First-principles data

Compound  Space group  Theory  Enthalpy of formation [eV/atom]  measured
rhombohedral Pd₃Cu₄  R-3m  r2SCAN meta-GGA  0.06  -
Co2SiO4  Fd-3m  r2SCAN+U  -2.05  Co2SiO4 (Pnma): formation enthalpy = -353 kcal/mol (single crystal, 298 K)